{"formula": "amorphous HfO2 surface with an OH density of 6.7 nm⁻²", "case": "reaction MoO2Cl2 → MoO2Cl* + Cl* at a full inhibitor layer of (dimethylamino)trimethylsilane (bound by SiMe3(NMe2) + H* → SiC3H9* + C2H7N; 2.5 per nm²), 1.19 nm² surface unit cell", "xc": "r2SCAN+rVV10", "remark": "not checked against measurements; one patch of a glass that a learned potential made", "E_TS − E(separated reactants) [eV]": 0.03, "E_a from the adsorbed state [eV]": 1.22, "transition-state destabilization by the inhibitor (positive if raised), inhibited minus uninhibited surface at their respective best sites [eV]": 1.76}
{"formula": "amorphous TiO2 surface with an OH density of 4.1 nm⁻²", "case": "reaction O-[C4H12NSi]* + Ru(EtCp)2 → O-Ru(EtCp)* + [C4H12NSi]EtCp* (Ru(EtCp)2 = bis(ethylcyclopentadienyl)ruthenium) at a full inhibitor layer of bis(dimethylamino)dimethylsilane (bound by SiMe2(NMe2)2 + H* → SiC4H12N* + C2H7N; 2.0 per nm²), 1.46 nm² surface unit cell", "xc": "r2SCAN+rVV10", "remark": "not checked against measurements; one patch of a glass that a learned potential made", "E_TS − E(separated reactants) [eV]": 2.63, "E_a from the adsorbed state [eV]": 3.45, "reaction energy from the separated reactants to the adsorbed products [eV]": 1.73}
{"formula": "a-HfSiO4", "case": "reaction Si-O + H2O → Si-OH + H-O of one molecule with one Si-O bond, avg. over 3 typical bond sites", "xc": "PBE0-D3(BJ) on r2SCAN+rVV10 geometries", "remark": "barely checked against measurements; a learned potential made the glass; probably about 0.2 eV too low, to judge by coupled cluster on molecules; the search is unsure in glasses with a metal; at some sites the attacked bond doesn't fully break", "transition state energy E_TS (referenced to the free gas and pristine glass) [eV]": 1.45}
{"formula": "clean (0001) facet of Ru", "case": "reaction Hf(MeCp)2Me(OMe) → C14H19HfO* + H* (by C-H scission; Hf(MeCp)2Me(OMe) = methoxo(methyl)bis(methylcyclopentadienyl)hafnium) at a full inhibitor layer of (dimethylamino)trimethylsilane (bound by SiMe3(NMe2) → SiC5H14N* + ½ H2; 1.9 per nm²), less one molecule per cell,, 1.57 nm² surface unit cell", "xc": "optB88-vdW//r2SCAN+rVV10", "remark": "not checked against measurements; an unconfirmed saddle; other bonds change too; the inhibitors move aside, over an unknown barrier", "E_TS − E(separated reactants) [eV]": -1.18, "transition-state destabilization by the inhibitor (positive if raised), inhibited minus uninhibited surface at their respective best sites [eV]": 0.39}
{"formula": "a-HfAl2O5", "case": "reaction Al-O + H2O → Al-OH + H-O of one molecule with one Al-O bond, avg. over 2 typical bond sites", "xc": "rev-vdW-DF2 on r2SCAN+rVV10 geometries", "remark": "barely checked against measurements; a learned potential made the glass; probably about 0.2 eV too low, to judge by coupled cluster on molecules; the search is unsure in glasses with a metal; many such bonds gave no path; the molecule may have easier ways to react; at some sites the attacked bond doesn't fully break; at some sites a higher saddle may lie on the way; at some sites it includes a lasting rearrangement of the glass", "transition state energy E_TS (referenced to the free gas and pristine glass) [eV]": 1.34}
{"formula": "β-Si3N4(0001) surface with OH and NH densities of 6.0 and 6.0 nm⁻², respectively", "case": "reaction Ru(tmm)(CO)3 → Ru(tmm)(CO)2* + CO (Ru(tmm)(CO)3 = tricarbonyl(trimethylenemethane)ruthenium) at a full inhibitor layer of (dimethylamino)trimethylsilane (bound by SiMe3(NMe2) + H* → SiC3H9* + C2H7N; 2.0 per nm²), less one molecule per cell,, 1.50 nm² surface unit cell", "xc": "ωB97M-V//r2SCAN+rVV10", "remark": "not checked against measurements; an unconfirmed saddle; the slab has a lower form", "E_TS − E(separated reactants) [eV]": 0.86, "E_a from the adsorbed state [eV]": 1.62, "transition-state destabilization by the inhibitor (positive if raised), inhibited minus uninhibited surface at their respective best sites [eV]": -0.18}
{"formula": "clean (110) facet of Mo", "case": "reaction Mo(CO)6 → Mo(CO)5* + CO* at a full inhibitor layer of trimethoxy(propyl)silane (bound by Si(nPr)(OMe)3 → SiC5H13O2* + CH2O* + ½ H2; 2.0 per nm²), less one molecule per cell,, 1.54 nm² surface unit cell", "xc": "optB88-vdW//r2SCAN+rVV10", "remark": "not checked against measurements; from a constrained structure, not a true saddle; the inhibitors move aside, over an unknown barrier", "E_TS − E(separated reactants) [eV]": -4.81, "transition-state destabilization by the inhibitor (positive if raised), inhibited minus uninhibited surface at their respective best sites [eV]": -0.49}
{"formula": "methylated amorphous SiO2 (a model of SiOCH), with 2.8 Si-CH3 and 1.4 OH per nm²", "case": "reaction [CO2]H* + RuO4 → [CO2]ORuO2(OH)* at a full inhibitor layer of HCOOH (bound by HCOOH + OH* → CHO2* + H2O; 1.4 per nm²), less one molecule per cell,, 1.45 nm² cell", "xc": "ωB97M-V//r2SCAN+rVV10", "remark": "not checked against measurements; one patch of a glass that a learned potential made; the slab may have a lower form", "E_TS − E(separated reactants) [eV]": 0.64, "E_a from the adsorbed state [eV]": 1.20, "reaction energy from the separated reactants to the adsorbed products [eV]": -3.20}
{"formula": "amorphous SiBCN with 8% H (modelled as Si28B24N54C8H10)", "case": "reaction Si-C + NH3 → Si-NH2 + H-C of one molecule with one Si-C bond, at one 1.82 Å bond picked as typical, with the attacked Si bonded to 3 N and 1 C, and the leaving C to 2 B and 2 Si at angles of 104°, 111° and 119° to the bond", "xc": "rev-vdW-DF2 on r2SCAN+rVV10 geometries", "remark": "barely checked against measurements; the glass is a bond-switching model; other bonds change too; this glass's gap and easiest reactions may be those of defects; probably about 0.2 eV too low, to judge by coupled cluster on molecules", "transition state energy E_TS (referenced to the free gas and pristine glass) [eV]": 8.64, "transition-state energy above the molecule's lowest state beside the bond [eV]": 0.63}
{"formula": "clean (110) facet of W", "case": "reaction Hf(NEtMe)4 → C12H31HfN4* + H* (by C-H scission; Hf(NEtMe)4 = tetrakis(ethylmethylamido)hafnium) at a full inhibitor layer of trimethoxy(propyl)silane (bound by Si(nPr)(OMe)3 → SiC5H13O2* + CH2O* + ½ H2; 2.0 per nm²), less one molecule per cell,, 1.48 nm² surface unit cell", "xc": "rev-vdW-DF2//r2SCAN+rVV10", "remark": "not checked against measurements; an unconfirmed saddle; the reference layer relaxed to a lower form", "E_TS − E(separated reactants) [eV]": -0.55, "E_a from the adsorbed state [eV]": 0.62, "transition-state destabilization by the inhibitor (positive if raised), inhibited minus uninhibited surface at their respective best sites [eV]": 2.27}
{"formula": "clean (111) facet of Cu", "case": "reaction MoCl5 → MoCl4* + Cl* at a full inhibitor layer of 3-hexyne (bound by hexyne → C6H9* + ½ H2; 2.7 per nm²), 1.48 nm² surface unit cell", "xc": "optB88-vdW//r2SCAN+rVV10", "remark": "not checked against measurements; from a constrained structure, not a true saddle; the inhibitors move aside, over an unknown barrier", "E_TS − E(separated reactants) [eV]": -1.98, "transition-state destabilization by the inhibitor (positive if raised), inhibited minus uninhibited surface at their respective best sites [eV]": 0.46}
{"formula": "amorphous Ta2O5 surface with an OH density of 4.7 nm⁻²", "case": "reaction [C2H3O2]H* + HfCl4 → [C2H3O2]HfCl3* + HCl at a full inhibitor layer of acetic acid (bound by AcOH + OH* → C2H3O2* + H2O; 3.9 per nm²), 1.27 nm² surface unit cell", "xc": "optB88-vdW//r2SCAN+rVV10", "remark": "not checked against measurements; an unconfirmed saddle; one patch of a glass that a learned potential made; the slab has a lower form", "E_TS − E(separated reactants) [eV]": -0.48, "E_a from the adsorbed state [eV]": 1.33}
{"formula": "hydrogen-containing amorphous carbon (36 at.% H, cell formula C96H54)", "case": "reaction C=C + HF → C(F)-CH of one molecule with one C=C bond, at one 1.35 Å bond picked for a low transition state, with the attacked C bonded to 3 C, and the double bond's other C to 3 C at angles of 109° and 115° to the bond", "xc": "rev-vdW-DF2 on r2SCAN+rVV10 geometries", "remark": "barely checked against measurements; the glass is a bond-switching model; probably about 0.2 eV too low, to judge by coupled cluster on molecules", "transition state energy E_TS (referenced to the free gas and pristine glass) [eV]": 0.60, "transition-state energy above the molecule's lowest state beside the bond [eV]": 0.94}
{"formula": "adsorbate-free (010) face of NiSi (Miller indices referred to the Pnma cell with b shortest)", "case": "reaction [C6H5N]H* + HfCl4 → [C6H5N]HfCl3* + HCl at a full inhibitor layer of aniline (bound by aniline → C6H6N* + H*; 2.7 per nm²), 1.13 nm² surface unit cell", "xc": "r2SCAN+rVV10", "remark": "not checked against measurements; from a constrained structure, not a true saddle; the slab has a lower form", "E_TS − E(separated reactants) [eV]": 0.91, "E_a from the adsorbed state [eV]": 2.14}
{"formula": "a-SiOCN (11 at.% H, Si40O40N18C10H14 supercell)", "case": "reaction Si-O + NH3 → Si-NH2 + H-O of one molecule with one Si-O bond, attack at the Si of one SiO4 unit, 1.64 Å bond taken as typical, leaving O shared by 2 Si with a bridging angle of 114°", "xc": "PBE0-D3(BJ) on r2SCAN+rVV10 geometries", "remark": "barely checked against measurements; the glass is a bond-switching model; probably about 0.2 eV too low, to judge by coupled cluster on molecules; the search may have missed a lower form", "transition state energy E_TS (referenced to the free gas and pristine glass) [eV]": 1.88, "transition-state energy above the molecule's lowest state beside the bond [eV]": 2.25}
{"formula": "amorphous SiO2 with one OH group per six Si atoms (Si36O75H6 model)", "case": "reaction Si-O + HF → Si-F + H-O of one molecule with one Si-O bond, one bond selected for low E_TS, r = 1.64 Å, CN(attacked Si) = 4 O, CN(leaving O) = 2 Si, θ(Si–O–Si) = 120°", "xc": "r2SCAN on r2SCAN+rVV10 geometries", "remark": "barely checked against measurements; the glass is a bond-switching model; probably about 0.2 eV too low, to judge by coupled cluster on molecules; counted from a lower form of the glass", "transition state energy E_TS (referenced to the free gas and pristine glass) [eV]": 0.64}
{"formula": "amorphous Al2O3 surface with an OH density of 7.2 nm⁻²", "case": "reaction [C2H3O2]* + AlMe2(OiPr) → Me* + [C2H3O2]AlMe(OiPr)* (AlMe2(OiPr) = isopropoxodimethylaluminium) at a full inhibitor layer of acetic acid (bound by AcOH + OH* → C2H3O2* + H2O; 5.4 per nm²), 1.11 nm² surface unit cell", "xc": "rev-vdW-DF2//r2SCAN+rVV10", "remark": "not checked against measurements; one patch of a glass that a learned potential made; the reference layer relaxed to a lower form; the slab has a lower form", "E_TS − E(separated reactants) [eV]": 1.11, "E_a from the adsorbed state [eV]": 2.39, "reaction energy from the separated reactants to the adsorbed products [eV]": 0.49}
{"formula": "Cu2O(100) slab with 5.6 bridge-bonded OH per nm² (native Cu oxide model)", "case": "reaction [C2H5O]* + Ru(EtCp)2 → EtCp* + [C2H5O]Ru(EtCp) (Ru(EtCp)2 = bis(ethylcyclopentadienyl)ruthenium) at a full inhibitor layer of ethanol (bound by EtOH + OH* → C2H5O* + H2O; 5.6 per nm²), 1.43 nm² surface unit cell", "xc": "HSE06-D3(BJ)//r2SCAN+rVV10", "remark": "not checked against measurements; from a constrained structure, not a true saddle", "E_TS − E(separated reactants) [eV]": 5.60, "E_a from the adsorbed state [eV]": 6.20}
{"formula": "bare TiN(100)", "case": "reaction Ru(dmbd)(CO)3 → Ru(CO)3* + dmbd* (Ru(dmbd)(CO)3 = tricarbonyl(2,3-dimethylbutadiene)ruthenium) at a full inhibitor layer of butylphosphonic acid (bound by BuPO3H2 → PC4H10O3* + ½ H2; 5.6 per nm²), less one molecule per cell,, 1.78 nm² cell", "xc": "optB88-vdW//r2SCAN+rVV10", "remark": "not checked against measurements; a surface atom is drawn up, over an unknown barrier; its electronic state is in doubt; the top may be a constrained point on the way into the layer", "E_TS − E(separated reactants) [eV]": 7.37, "transition-state destabilization by the inhibitor (positive if raised), inhibited minus uninhibited surface at their respective best sites [eV]": 8.29}
{"formula": "clean (111) facet of Pt", "case": "reaction Hf(NMe2)4 → Hf(NMe2)3* + NMe2* (Hf(NMe2)4 = tetrakis(dimethylamido)hafnium) at a full inhibitor layer of butanethiol (bound by BuSH → C4H9S* + ½ H2; 5.4 per nm²), less one molecule per cell,, 1.67 nm² surface unit cell", "xc": "optB88-vdW//r2SCAN+rVV10", "remark": "not checked against measurements; a surface atom is drawn up, over an unknown barrier; an unconfirmed saddle; the inhibitors move aside, over an unknown barrier", "E_TS − E(separated reactants) [eV]": 1.62, "E_a from the adsorbed state [eV]": 2.79, "transition-state destabilization by the inhibitor (positive if raised), inhibited minus uninhibited surface at their respective best sites [eV]": 4.28}
{"formula": "amorphous hydrogenated silicon nitride (SiN:H) with 20 atomic percent hydrogen (simulation cell Si44N62H26)", "case": "reaction Si-N + H2 → Si-H + H-N of one molecule with one Si-N bond, for one 1.88 Å Si–N bond chosen for its low-energy transition state, attacked Si coordinated by 4 N, leaving N by 3 Si, Si–N–Si angles 119° and 129° to that bond", "xc": "rev-vdW-DF2 on r2SCAN+rVV10 geometries", "remark": "barely checked against measurements; the glass is a bond-switching model; probably about 0.2 eV too low, to judge by coupled cluster on molecules; counted from a lower form of the glass", "transition state energy E_TS (referenced to the free gas and pristine glass) [eV]": 1.42}
{"formula": "wz-CoO(0001) with 5.7 bridging OH nm⁻², as a model of the native oxide on cobalt", "case": "reaction [C2H3O2]* + Ru(tmm)(CO)3 → [C2H3O2]Ru(tmm)(CO)2* + CO (Ru(tmm)(CO)3 = tricarbonyl(trimethylenemethane)ruthenium) at a full inhibitor layer of acetic acid (bound by AcOH + OH* → C2H3O2* + H2O; 5.7 per nm²), less one molecule per cell,, 1.40 nm² surface unit cell", "xc": "rev-vdW-DF2//r2SCAN+rVV10", "remark": "not checked against measurements; an unconfirmed saddle; this method nearly closes the oxide's gap", "E_TS − E(separated reactants) [eV]": 2.25, "E_a from the adsorbed state [eV]": 2.83}
{"formula": "OH-functionalized 4H-SiC(0001) with one group on each top-layer Si atom", "case": "reaction O-H* + MoOCl4 → O-MoOCl3* + HCl, 0.98 nm² surface unit cell", "xc": "HSE06-D3(BJ)//r2SCAN+rVV10", "remark": "r2SCAN+rVV10 missed its lab check on barriers; a higher saddle may lie on the way; on the hexagonally stacked one of this polytype's two terraces", "E_TS − E(separated reactants) [eV]": 0.54}